Computed values

## PdNi (space group R-3m, No. 166), Zn-for-Ni substitution (ZnNi), 1/16 substitution
SCAN results
remark: doubtful
total spin moment ms of the cell: 16.36 Bohr magnetons

## cubic perovskite RbZnF3 (space group Pm-3m), neutral Zn vacancy, 35-atom cell
DFT (r2SCAN) results
total spin moment ms of the cell: 2 Bohr magnetons
maximum spin magnetic moment on a single atom: 0.117 Bohr magnetons

## KMgBi (space group P4/nmm, No. 129), neutral vacant Mg site (VMg), 24-atom supercell
DFT (PBE) results
remark: doubtful
total spin moment ms of the cell: 0.221 Bohr magnetons
maximum spin magnetic moment on a single atom: 0.026 Bohr magnetons

## SrIn2P2 (space group P6_3/mmc, No. 194), neutral interstitial Li atom (Li_i), 30-atom supercell
PBE+D3(BJ) results
remark: doubtful
total spin moment ms of the cell: 0.215 Bohr magnetons
maximum spin magnetic moment on a single atom: 0.005 Bohr magnetons